HSE predicts that a (001)-oriented tetragonal ordered CaSe₀.₈Te₀.₂ surface (I4/m) (11.9 Å thick film) has a CBM depth below vacuum of 2.28 eV. mBEEF gives a (100)-oriented orthorhombic Sr₃AsSb surface (Pmmn) (9.5 Å thick film) a CBM depth below vacuum of 2.58 eV. r2SCAN+rVV10 predicts that the point defect Cu_Ir (next to 6 Ir and 6 Ta) in tetragonal Ta₄Ir₅ (I4/mmm) (1-in-15 replacement) has a substitution energy of 1.72 eV. rVV10 predicts that a sheet of Li2IrCl6 (R-3) (1 layer) has a work function φ of 7.02 eV.